First-principles data

Within r2SCAN, amorphous Sn53Ge25Si13Zn9 oxide (remark: a learned potential made the glass) is found to have a static dielectric constant of 11.4.
amorphous Sb40Te52S8 was studied in r2SCAN+rVV10 (remark: a learned potential made the glass), where its density equals 5.664 g/cc, its tensile modulus equals 19.8 GPa, its average coordination number equals 2.62, its mean bond length equals 2.841 Å and its formation energy equals -0.0241 eV atom⁻¹.
amorphous 26.6In2O3-50.6SnO2-22.8GeO2 (mol%) was studied in r2SCAN+rVV10 (remark: a learned potential made the glass), where its density equals 6.480 g/cc, its tensile modulus equals 121 GPa, its ⟨CN_cation⟩ equals 5.65, its mean bond length equals 2.070 Å and its formation energy equals -1.78 eV atom⁻¹.
Within r2SCAN+rVV10, a-Al0.54Hf0.46O1.237N0.329 (remark: a learned potential made the glass) is found to have a density of 6.684 g/cc, a tensile modulus of 162 GPa, a ⟨CN_cation⟩ of 5.20, a mean bond length of 1.987 Å and a formation energy of -3.00 eV atom⁻¹.
Within r2SCAN with HSE06's shift, a-Sb48Ge17Te35 (remark: a learned potential made the glass; this method failed a lab check: Tauc gap, between like materials) is found to have a calculated optical band gap (Tauc) of 0.253 eV.
Within r2SCAN with HSE06's shift, amorphous 37Al2O3-34.2BaO-21.9SiO2-6.8ZrO2 (mol%) (remark: a learned potential made the glass) is found to have a calculated optical band gap (Tauc) of 5.86 eV and a refractive index at 633 nm of 1.666.
Within HSE06, a-Si0.68Y0.18Al0.14O1.038N0.535 (remark: a learned potential made the glass) is found to have a calculated bandgap with tail states of 4.43 eV.
amorphous As40Ge6Se54 was studied in a learned potential, where its density equals 4.223 g/cc, its number density of atoms equals 33.04 atoms/nm³ and its average coordination number equals 2.53.
Within r2SCAN, a-Zr63Mo22N10W5 (remark: a learned potential made the glass) is found to have a density of 7.609 g/cc, an average coordination number of 11.9, a mean bond length of 3.036 Å and a formation energy of -0.187 eV atom⁻¹.
a-Si44H30C19O7 (mass density 2.209 g cm⁻³) was studied in r2SCAN+rVV10 (remark: a learned potential made the glass), where its tensile modulus equals 100 GPa, its average coordination number equals 3.83, its mean bond length equals 1.997 Å, its formation energy equals -0.203 eV atom⁻¹ and its pressure equals 0.31 GPa.
amorphous Ge30Se55S15 was studied in r2SCAN with HSE06's shift (remark: a learned potential made the glass; this method failed a lab check: Tauc gap, between like materials), where its calculated optical band gap (Tauc) equals 1.60 eV.
a-Al0.77Si0.23O1.175N0.294 was studied in r2SCAN with HSE06's shift (remark: a learned potential made the glass), where its calculated optical band gap (Tauc) equals 5.22 eV and its refractive index at 633 nm equals 1.728.